DFT results

At the DFT-HSE06 level, C₁₂H₁₃Cl₃O [P2₁] shows a calculated energy gap of 4.26 eV.
According to DFT-HSE06, C₅H₈N₂O₅ [P1̄] has a calculated energy gap of 5.94 eV.
According to DFT-r2SCAN, Zr₃Cu₂Zn [Cmmm] has a calculated energy gap of 0.00 eV.
At the DFT-r2SCAN level, V₂WRu₃ [P4/mmm] shows a calculated energy gap of 0.00 eV.